Zn-doped rutile TiO2 with 1 Zn replacing Ti and 1 O vacancy per 12 formula units, lowest arrangement found, stress-free, space group Pm, the ideal rutile cell's axes a ≤ b, single domain at 0 K and fixed strain | r²SCAN+rVV10 with PBEsol's Born charges and ε∞ (remark: this method missed its lab check; a very soft mode makes the permittivity uncertain along one axis; the cell is polar, so this may be a frozen ferroelectric's response; undoped rutile TiO2 comes out much too soft) | mean zero-frequency dielectric permittivity ε(0) 178 | total (electronic + ionic) dielectric constant along a 109 | static relative permittivity along the b axis 109 | static dielectric constant along c 316
polar orthorhombic (Pca2_1) HfO2, La on 6.25% of cation sites, Sc on 6.25% of cation sites, compensating O vacancies on 3.12% of O sites, fully relaxed, single Hf28La2Sc2O62 SQS | r²SCAN+rVV10 | direction-averaged clamped-strain static permittivity 21.9 | clamped static relative permittivity along a (long axis) 19.9 | constant-strain static dielectric constant, b-axis component 22.1 | static relative permittivity εr along the polar c-axis at constant strain 23.7
Lu-substituted m-phase ZrO2 (P21/c) with a Lu cation fraction of 6.25% and a compensating O-vacancy fraction of 1.56%, +2% biaxial strain relative to the polar phase's (001) plane, lowest-energy orientation for this phase, one Zr30Lu2O63 SQS cell | r²SCAN+rVV10 (remark: not checked against measurements) | direction-averaged clamped-strain static permittivity 19.2 | out-of-plane static dielectric constant at constant strain, long and twofold axes lying in the film plane 21.6 | mean optical dielectric constant 4.78 | lowest principal low-frequency permittivity at constant strain, electronic plus ionic 16.3 | ε2^S (static, ε1^S ≤ ε2^S ≤ ε3^S, principal values) 19.6 | highest principal static relative permittivity at constant strain 21.6
monoclinic (P21/c) Hf0.5Zr0.5O2 with Pb on 6.25% of the cation sites and compensating vacancies on 3.12% of the O sites, stress-free, one quasi-random Hf15Zr15Pb2O62 cell | HSE | direction-averaged clamped-strain static permittivity 19.5 | lowest principal low-frequency permittivity at constant strain, electronic plus ionic 16.8 | ε2^S (static, ε1^S ≤ ε2^S ≤ ε3^S, principal values) 20.7 | highest principal static relative permittivity at constant strain 21.0